| formula | case | method | remark | result |
|---|---|---|---|---|
| amorphous indium gallium oxide with an atomic In:Ga ratio of 2:1 | O atom (bonded to 4 In; 2.90 Å from the defect) at an O vacancy (charge +2; the missing O was bonded to 3 In; nearest metals In at 1.8 Å, In at 2.1 Å, In at 2.5 Å, In at 3.3 Å and Ga at 3.3 Å) | HSE06 on r²SCAN geometries | such values missed their lab check; a learned potential made the glass; includes a lasting rearrangement of the glass; the sign means little, as η is near 1 | oxygen-17 quadrupolar coupling C_Q 1.60 MHz |
| amorphous 1:3:6 indium-gallium-zinc oxide | O atom (bonded to 1 Ga and 2 Zn; 3.57 Å from the defect) at an O vacancy holding two H (charge +2; as one H on metal and a hydroxyl; the missing O was bonded to 2 Ga and 1 Zn; nearest metals Ga at 1.8 Å, Ga at 1.9 Å, Zn at 2.6 Å, Zn at 3.2 Å and Ga at 3.4 Å) | HSE06 on r²SCAN geometries | such values missed their lab check; a learned potential made the glass | oxygen-17 quadrupolar coupling C_Q 4.65 MHz |
| amorphous 1:1:2 indium-gallium-zinc oxide | O atom (bonded to 1 In, 1 Ga and 1 Zn at 1.82 to 2.12 Å), melt-quench model no. 7, without defects | LAK on r²SCAN geometries | such values missed their lab check; a learned potential made the glass | oxygen-17 quadrupolar coupling C_Q 4.91 MHz |
| amorphous indium zinc oxide with an atomic In:Zn ratio of 5:1 | O atom (of a hydroxyl; neighbours Zn at 1.98 Å (which has 4 O), Zn at 2.12 Å (5 O), In at 2.21 Å (6 O); H at 1.026 Å; 1.03 Å from the defect) at interstitial H (charge +1; as a hydroxyl; nearest metals Zn at 2.5 Å, Zn at 2.5 Å, In at 2.7 Å, In at 2.7 Å and In at 2.8 Å) | r²SCAN | such values missed their lab check; a learned potential made the glass; the sign means little, as η is near 1 | oxygen-17 quadrupolar coupling C_Q 3.47 MHz; asymmetry η_Q of the quadrupole coupling tensor 0.80 |
| amorphous In-Ga-Zn oxide (In:Ga:Zn = 2:3:1) | O atom (bonded to 3 Ga; 2.57 Å from the defect) at an O vacancy holding one H (charge -1; as H on metal; the missing O was bonded to 2 In and 2 Ga; nearest metals In at 1.6 Å, In at 2.1 Å, Ga at 2.2 Å, Ga at 2.3 Å and Zn at 3.4 Å) | r²SCAN | such values missed their lab check; a learned potential made the glass; metals trap two of the electrons, and in HSE06 such forms are almost never as stable as charge +1 | oxygen-17 quadrupolar coupling C_Q 4.31 MHz; asymmetry η_Q of the quadrupole coupling tensor 0.61 |
| amorphous 2:1:2 indium-gallium-zinc oxide | O atom (bonded to 2 In and 1 Ga; 2.76 Å from the defect) at an O vacancy with one H 2.9 Å away (charge -1; as H on metal; the missing O was bonded to 2 Ga and 1 Zn; the metals nearest to the vacant site are In at 2.1 Å, In at 2.1 Å, Zn at 2.2 Å, Zn at 3.3 Å and Ga at 3.4 Å) | HSE06 on r²SCAN geometries | such values missed their lab check; a learned potential made the glass; it may ionize in a larger cell; metals trap two of the electrons, and in HSE06 such forms are almost never as stable as charge +1; includes a lasting rearrangement of the glass | oxygen-17 quadrupolar coupling C_Q 6.24 MHz |
| amorphous 3:2:1 indium-gallium-zinc oxide | O atom (bonded to 2 In and 1 Ga; 2.80 Å from the defect) at an O vacancy (charge 0; the missing O was bonded to 1 In and 2 Ga; nearest metals Ga at 1.5 Å, Ga at 1.7 Å, In at 2.7 Å, Ga at 3.3 Å and Zn at 3.6 Å) | LAK on r²SCAN geometries | such values missed their lab check; a learned potential made the glass | oxygen-17 quadrupolar coupling C_Q 4.78 MHz |
| amorphous Ga-Zn oxide (Ga:Zn = 1:5) | O atom (bonded to 4 Zn; 3.16 Å from the defect) at interstitial H (charge -1; as H on metal; nearest metals Zn at 1.6 Å, Zn at 1.7 Å, Zn at 2.4 Å, Zn at 2.4 Å and Zn at 3.0 Å) | LAK on r²SCAN geometries | such values missed their lab check; a learned potential made the glass; usually not the lowest form at this charge | oxygen-17 quadrupolar coupling C_Q 2.44 MHz |
| amorphous indium zinc oxide with an atomic In:Zn ratio of 1:1 | O atom (bonded to 2 In and 2 Zn; to 2 In and 3 Zn without the defect; 3.80 Å from the defect) at interstitial H (charge -1; as H on metal; nearest metals Zn at 1.7 Å, In at 1.9 Å, Zn at 2.9 Å, Zn at 3.3 Å and Zn at 3.4 Å) | LAK on r²SCAN geometries | such values missed their lab check; a learned potential made the glass; usually not the lowest form at this charge; includes a lasting rearrangement of the glass | oxygen-17 quadrupolar coupling C_Q 1.83 MHz |
| amorphous indium gallium oxide with an atomic In:Ga ratio of 3:1 | O atom (bonded to 4 In; 3.12 Å from the defect) at interstitial H (charge +1; as a hydroxyl; nearest metals Ga at 2.5 Å, In at 2.5 Å, In at 2.6 Å, In at 2.6 Å and In at 3.1 Å) | HSE06 on r²SCAN geometries | such values missed their lab check; a learned potential made the glass | oxygen-17 quadrupolar coupling C_Q -3.10 MHz |
| amorphous 1:4:1 indium-gallium-zinc oxide | O atom (bonded to 1 In and 2 Ga at 1.85 to 2.04 Å), melt-quench model no. 7, without defects | LAK on r²SCAN geometries | such values missed their lab check; a learned potential made the glass | oxygen-17 quadrupolar coupling C_Q 5.15 MHz |
| amorphous 3:1:1 indium-gallium-zinc oxide | O atom (bonded to 2 In and 2 Zn; 3.08 Å from the defect) at an O vacancy holding one H (charge -1; as H on metal; the missing O was bonded to 2 In and 2 Zn; nearest metals Zn at 1.7 Å, In at 2.2 Å, Zn at 2.3 Å, In at 2.6 Å and Zn at 3.7 Å) | LAK on r²SCAN geometries | such values missed their lab check; a learned potential made the glass; it may ionize in a larger cell; metals trap two of the electrons, and in HSE06 such forms are almost never as stable as charge +1 | oxygen-17 quadrupolar coupling C_Q 3.34 MHz |
| amorphous indium gallium oxide with an atomic In:Ga ratio of 1:5 | O atom (bonded to 1 In and 3 Ga; 2.67 Å from the defect) at an O vacancy with one H 3.2 Å away (charge -1; as H on metal; the missing O was bonded to 3 Ga; the metals nearest to the vacant site are Ga at 1.6 Å, In at 1.8 Å, Ga at 2.1 Å, Ga at 3.1 Å and Ga at 3.4 Å) | HSE06 on r²SCAN geometries | such values missed their lab check; a learned potential made the glass; metals trap two of the electrons, and in HSE06 such forms are almost never as stable as charge +1 | oxygen-17 quadrupolar coupling C_Q 2.32 MHz |
| amorphous indium zinc oxide with an atomic In:Zn ratio of 1:2 | O atom (bonded to 2 In and 2 Zn; 3.13 Å from the defect) at an O vacancy with one H 2.9 Å away (charge -1; as H on metal; the missing O was bonded to 4 Zn; the metals nearest to the vacant site are Zn at 1.5 Å, Zn at 1.6 Å, Zn at 1.8 Å, Zn at 2.3 Å and Zn at 3.2 Å) | r²SCAN | such values missed their lab check; a learned potential made the glass; it may ionize in a larger cell; metals trap two of the electrons, and in HSE06 such forms are almost never as stable as charge +1 | oxygen-17 quadrupolar coupling C_Q -1.48 MHz; asymmetry η_Q of the quadrupole coupling tensor 0.44 |
| amorphous gallium zinc oxide with an atomic Ga:Zn ratio of 5:1 | O atom (bonded to 3 Ga; 2.77 Å from the defect) at an O vacancy holding one H (charge +1; as H on metal; the missing O was bonded to 3 Ga; nearest metals Ga at 1.9 Å, Ga at 2.0 Å, Ga at 2.1 Å, Ga at 3.0 Å and Ga at 3.5 Å) | HSE06 on r²SCAN geometries | such values missed their lab check; a learned potential made the glass | oxygen-17 quadrupolar coupling C_Q 5.41 MHz |
| amorphous indium zinc oxide with an atomic In:Zn ratio of 2:1 | O atom (bonded to 4 In; 3.17 Å from the defect) at interstitial H (charge +1; as a hydroxyl; nearest metals In at 2.6 Å, In at 2.7 Å, In at 2.8 Å, In at 2.9 Å and In at 3.0 Å) | LAK on r²SCAN geometries | such values missed their lab check; a learned potential made the glass | oxygen-17 quadrupolar coupling C_Q -2.18 MHz |
| amorphous indium gallium oxide with an atomic In:Ga ratio of 1:2 | O atom (bonded to 2 In and 2 Ga at 2.06 to 2.23 Å), melt-quench model no. 5, without defects | LAK on r²SCAN geometries | such values missed their lab check; a learned potential made the glass | oxygen-17 quadrupolar coupling C_Q 2.35 MHz |
| amorphous Ga-Zn oxide (Ga:Zn = 2:1) | O atom (bonded to 1 Ga and 2 Zn at 1.86 to 2.00 Å), defect-free, quenched sample 3 | LAK on r²SCAN geometries | such values missed their lab check; a learned potential made the glass | oxygen-17 quadrupolar coupling C_Q 4.26 MHz |
| amorphous gallium zinc oxide with an atomic Ga:Zn ratio of 1:2 | O atom (bonded to 1 Ga and 2 Zn; 3.70 Å from the defect) at interstitial H (charge -1; as H on metal; nearest metals Zn at 1.6 Å, Ga at 2.9 Å, Zn at 3.0 Å, Zn at 3.2 Å and Ga at 3.4 Å) | HSE06 on r²SCAN geometries | such values missed their lab check; a learned potential made the glass; usually not the lowest form at this charge | oxygen-17 quadrupolar coupling C_Q 5.69 MHz |
| amorphous indium zinc oxide with an atomic In:Zn ratio of 1:5 | O atom (bonded to 4 Zn; 3.12 Å from the defect) at interstitial H (charge +1; as a hydroxyl; nearest metals Zn at 2.3 Å, Zn at 2.4 Å, Zn at 2.6 Å, Zn at 2.7 Å and Zn at 2.8 Å) | r²SCAN | such values missed their lab check; a learned potential made the glass; includes a lasting rearrangement of the glass | oxygen-17 quadrupolar coupling C_Q 2.61 MHz; asymmetry η_Q of the quadrupole coupling tensor 0.30 |
| amorphous indium gallium oxide with an atomic In:Ga ratio of 1:1 | O atom (bonded to 2 In and 1 Ga; 3.17 Å from the defect) at an O vacancy holding one H (charge -1; as H on metal; the missing O was bonded to 2 In and 2 Ga; nearest metals Ga at 2.3 Å, In at 2.3 Å, Ga at 2.5 Å, In at 2.7 Å and Ga at 2.8 Å) | HSE06 on r²SCAN geometries | such values missed their lab check; a learned potential made the glass; it may ionize in a larger cell; metals trap two of the electrons, and in HSE06 such forms are almost never as stable as charge +1 | oxygen-17 quadrupolar coupling C_Q 4.99 MHz |
| amorphous 2:1:1 indium-gallium-zinc oxide | O atom (bonded to 1 In, 2 Ga and 1 Zn; 3.13 Å from the defect) at interstitial H (charge -1; as H on metal; nearest metals In at 1.8 Å, Ga at 1.9 Å, Ga at 2.7 Å, Ga at 3.2 Å and In at 3.2 Å) | r²SCAN | such values missed their lab check; a learned potential made the glass; the structure isn't a minimum in HSE06; usually not the lowest form at this charge; includes a lasting rearrangement of the glass | oxygen-17 quadrupolar coupling C_Q -2.24 MHz; asymmetry η_Q of the quadrupole coupling tensor 0.66 |
| amorphous 5:1:6 indium-gallium-zinc oxide | O atom (bonded to 1 Ga and 2 Zn; 2.77 Å from the defect) at an O vacancy with one H 2.6 Å away (charge -1; as H on metal; the missing O was bonded to 2 In and 2 Zn; the metals nearest to the vacant site are In at 1.6 Å, In at 1.9 Å, Zn at 2.6 Å, Zn at 2.7 Å and Zn at 2.9 Å) | r²SCAN | such values missed their lab check; a learned potential made the glass; it may ionize in a larger cell; metals trap two of the electrons, and in HSE06 such forms are almost never as stable as charge +1 | oxygen-17 quadrupolar coupling C_Q 3.60 MHz; asymmetry η_Q of the quadrupole coupling tensor 0.65 |
| amorphous Ga2O3 | O atom (bonded to 3 Ga at 1.86 to 2.00 Å), defect-free, quenched sample 7 | r²SCAN with semicore states | such values missed their lab check; a learned potential made the glass | oxygen-17 quadrupolar coupling C_Q 6.31 MHz |
| amorphous 1:1:4 indium-gallium-zinc oxide | O atom (bonded to 1 Ga and 3 Zn; to 1 In, 1 Ga and 2 Zn without the defect; 3.51 Å from the defect) at interstitial H (charge -1; as a hydroxyl; nearest metals Zn at 2.3 Å, Zn at 2.7 Å, Zn at 2.7 Å, Ga at 2.8 Å and In at 2.8 Å) | HSE06 on r²SCAN geometries | such values missed their lab check; a learned potential made the glass; metals trap two of the electrons, and in HSE06 such forms are almost never as stable as charge +1; includes a lasting rearrangement of the glass | oxygen-17 quadrupolar coupling C_Q -2.59 MHz |
| amorphous gallium zinc oxide with an atomic Ga:Zn ratio of 1:1 | O atom (bonded to 1 Ga and 3 Zn; 3.07 Å from the defect) at interstitial H (charge +1; as a hydroxyl; nearest metals Ga at 2.4 Å, Zn at 2.6 Å, Zn at 2.6 Å, Ga at 2.6 Å and Zn at 2.7 Å) | r²SCAN | such values missed their lab check; a learned potential made the glass | oxygen-17 quadrupolar coupling C_Q 2.11 MHz; asymmetry η_Q of the quadrupole coupling tensor 0.75 |
| a-InGaZnO4 (cooling rate 3 K/ps) | O atom (bonded to 2 In and 1 Ga; 3.15 Å from the defect) at an O vacancy (charge +2; the missing O was bonded to 3 Ga; nearest metals Ga at 1.6 Å, Ga at 2.1 Å, Ga at 2.7 Å, Ga at 2.7 Å and In at 3.2 Å) | r²SCAN | such values missed their lab check; a learned potential made the glass; includes a lasting rearrangement of the glass | oxygen-17 quadrupolar coupling C_Q -5.34 MHz; asymmetry η_Q of the quadrupole coupling tensor 0.56 |
| amorphous 4:1:1 indium-gallium-zinc oxide | O atom (bonded to 2 In and 2 Ga; 2.77 Å from the defect) at an O vacancy with one H 2.6 Å away (charge -1; as H on metal; the missing O was bonded to 3 In and 1 Zn; the metals nearest to the vacant site are Ga at 1.7 Å, In at 1.7 Å, In at 2.5 Å, In at 2.9 Å and Zn at 3.2 Å) | HSE06 on r²SCAN geometries | such values missed their lab check; a learned potential made the glass; metals trap two of the electrons, and in HSE06 such forms are almost never as stable as charge +1 | oxygen-17 quadrupolar coupling C_Q 2.95 MHz |
| amorphous indium zinc oxide with an atomic In:Zn ratio of 1:3 | O atom (bonded to 3 In and 1 Zn; 3.48 Å from the defect) at interstitial H (charge +1; as a hydroxyl; nearest metals Zn at 2.4 Å, Zn at 2.5 Å, In at 2.6 Å, In at 2.9 Å and Zn at 2.9 Å) | LAK on r²SCAN geometries | such values missed their lab check; a learned potential made the glass; includes a lasting rearrangement of the glass | oxygen-17 quadrupolar coupling C_Q 2.19 MHz |
| amorphous In2O3 | O atom (bonded to 4 In; 3.32 Å from the defect) at interstitial H (charge -1; as a hydroxyl; nearest metals In at 2.5 Å, In at 2.6 Å, In at 2.8 Å, In at 2.8 Å and In at 3.0 Å) | LAK on r²SCAN geometries | such values missed their lab check; a learned potential made the glass; it may ionize in a larger cell; metals trap two of the electrons, and in HSE06 such forms are almost never as stable as charge +1; includes a lasting rearrangement of the glass | oxygen-17 quadrupolar coupling C_Q -1.75 MHz |